Computed values

r2SCAN meta-GGA gives Ga3La2Rh4Zn (#115) a lattice parameter a of 4.321 angstrom and a c of 10.04 angstrom.
r2SCAN meta-GGA predicts that the CNbV2 (010) surface (#63) (13.2-Å-thick slab) has an avg. NN distance rNN of 2.245 angstrom, a film thickness t from the outermost nuclear positions of 12.19 angstrom and a shortest nearest-neighbor distance of 2.175 angstrom.
r2SCAN+D3(BJ) gives O substituting for C (site 3 of 5) in HfZr3MoC5 (R3m) (1 in 15) (remark: doubtful: it includes the strain energy of another functional's geometry) a substitution energy of -4.48 eV.
DFT (PBEsol) gives Co on the Mn site in Cu2InMnSe4 (#121) (1 of 4 replaced) a substitution energy of 0.68 eV.
DFT (PBEsol) gives a neutral Te-on-Ge antisite in GePtTe (#29) (24-atom supercell, elemental reference states) a defect formation energy of 1.16 eV.
DFT-LDA predicts that Au2Ni (#12) has a near-Fermi-level density of states (DOS, window half-width ≈ 0.2 eV) of 0.863 states/eV per atom, a spin polarization around the Fermi energy of -32.47 % and a maximum atom-resolved spin moment of 0.225 μB.
HSE06 hybrid DFT predicts that a neutral Al-site vacancy (site 2 of 3) in Al3In3N5P (#8) (calculated in a cell of 36 atoms) has a calculated max. energy gap near EF of 1.584 eV and a calculated HOMO-LUMO gap of 0.000 eV.
HSE06 hybrid DFT predicts that P on the S site in ordered Cd0.8Hg0.2S0.2Te0.8 (#160) (1 of 4 replaced) has a substitution energy of 2.22 eV.
r2SCAN meta-GGA predicts that the BiCuMnSe3 (010) surface (#11) (3.9-Å-thick slab) (remark: not the ground state) has an electron affinity χ of 4.23 eV.
r2SCAN-L gives WMoSiGe3 (Amm2) a near-Fermi-level density of states (DOS, window half-width ≈ 0.4 eV) of 0.215 states/eV per atom.
r2SCAN+rVV10 gives Mo on the Hg site in cinnabar (HgS) (#154) (1 of 12 replaced) (remark: doubtful: the moment doesn't fit the electron count, so bands are partly filled on this k-mesh) a net spin magnetic moment per cell of 2.222 μB and a maximum atom-resolved spin moment of 1.810 μB.
HSE06 hybrid DFT predicts that a neutral P-on-As antisite (site 4 of 4) in As4Ga6InP3 (#1) (28-atom supercell, elemental reference states) (remark: doubtful: it includes the strain energy of another functional's geometry) has a defect formation energy of -0.05 eV.
r2SCAN+SOC gives the Ca4InPd (001) surface (#15) (5.6-Å-thick slab) a calculated Eg of 0.00 eV.
GAM predicts that the ordered Mg0.25Cd0.5Zn0.25S (11-20) surface (#160) (6.0-Å-thick slab) (remark: doubtful: it includes the strain energy of another functional's geometry) has a surface energy of 0.44 J/m^2.
DFT (PBEsol) gives the K2Pt (111) surface (#225) (8.6-Å-thick slab) an electron affinity χ of 1.55 eV.
r2SCAN meta-GGA predicts that ordered LiHf0.5Ti0.5RhPb (#115) has a median optical excitation energy of 2.868 eV and a mixing enthalpy with respect to F-43m LiHfRhPb and F-43m LiTiRhPb of 1.753 meV/atom.
r2SCAN+rVV10 gives the Hf2MgNi2 (100) surface (#127) (3.6-Å-thick slab) a work function φ of 3.65 eV.
DFT (PBEsol) predicts that Se substituting for P in CuPS (Pnma) (1 in 8) has a substitution energy of 1.02 eV.
DFT (PBEsol) gives CoIn2Y2 (#12) a formation enthalpy of -0.42 eV per atom.
DFT (PBEsol) gives HfZr2Pt3Al3 (Amm2) (remark: doubtful: the cells may differ in a second way, such as a distortion that only some of them made, so their differences needn't come from the stated change) a near-Fermi-level density of states (DOS, window half-width ≈ 0.4 eV) of 0.599 states/eV per atom.
HSEsol predicts that an atomically thin sheet of Bi2Sb4SeTe8 (#12) (2-layer-thick film) has an electron band mass of 0.10 m₀.
DFT (PBEsol) predicts that a neutral Ni-on-Fe antisite (next to 4 Co and 4 Ni) in Fe4Co3Ni (Pmmm) (32-atom cell) has a near-Fermi-level density of states (DOS, window half-width ≈ 0.4 eV) of 0.932 states/eV per atom, a spin polarization around the Fermi energy of -65.67 %, a net spin magnetic moment per cell of 64.66 μB and a maximum atom-resolved spin moment of 2.766 μB.
r2SCAN meta-GGA predicts that Si on the Ga site in GaPSe3Te (#1) (1 of 6 replaced) has a calculated max. energy gap near EF of 1.058 eV and a calculated HOMO-LUMO gap of 0.000 eV.
DFT (PBEsol) predicts that Ti substituting for V (site 2 of 3) in ScV3Ru4 (P4/mmm) (1 in 12) has a near-Fermi-level density of states (DOS, window half-width ≈ 0.4 eV) of 1.140 states/eV per atom.